Crystal & Symmetry & System & Theory & Result \\
\hline
Bi10Te3 & #166 & V_{Bi}[0] (site 2 of 5), cell size N_atoms = 52 & optPBE-vdW & mean density of states in a window of roughly ±0.4 eV centred on EF 0.276 states/eV per atom \\
Cu3SbSe2Te2 & #5 & - & SG4 & mean density of states in a window of roughly ±0.4 eV centred on EF 0.398 states/eV per atom \\
In4GaTe4Se & Imm2 & neutral In-on-Te antisite (site 2 of 4), 30-atom cell & mBEEF & mean density of states in a window of roughly ±0.4 eV centred on EF 0.354 states/eV per atom \\
W2TiMoTe8 & P1 & - & rev-vdW-DF2 & mean density of states in a window of roughly ±0.4 eV centred on EF 0.465 states/eV per atom \\
FrO4Rb & #12 & - & DFT-r2SCAN & mean density of states in a window of roughly ±0.4 eV centred on EF 1.384 states/eV per atom \\
GaPd2Sr & #166 & - & HISS & mean density of states in a window of roughly ±0.4 eV centred on EF 0.329 states/eV per atom \\
Cu2NiPt & #139 & - & DFT-PBEsol & mean density of states in a window of roughly ±0.4 eV centred on EF 1.377 states/eV per atom \\
Ag4CdSc8Zn3 & #42 & - & DFT-PBEsol & mean density of states in a window of roughly ±0.4 eV centred on EF 0.955 states/eV per atom; mixing energy relative to Sc2AgZn and Sc2AgCd in the Pmma structure 6.136 meV/atom \\
GaPdY2 & #225 & Pd_{Y}[0], cell size N_atoms = 32 & HISS & mean density of states in a window of roughly ±0.4 eV centred on EF 0.476 states/eV per atom \\
Hf2NbAg & P4/mmm & neutral Hf vacancy, 32-atom cell & HSEsol & mean density of states in a window of roughly ±0.4 eV centred on EF 0.798 states/eV per atom \\
InMg5Zn2 & #69 & - & DFT-r2SCAN & mean density of states in a window of roughly ±0.4 eV centred on EF 0.351 states/eV per atom \\
Pt7Sc4Zn & #5 & distant dopant pair & rev-vdW-DF2 & mean density of states in a window of roughly ±0.4 eV centred on EF 0.348 states/eV per atom \\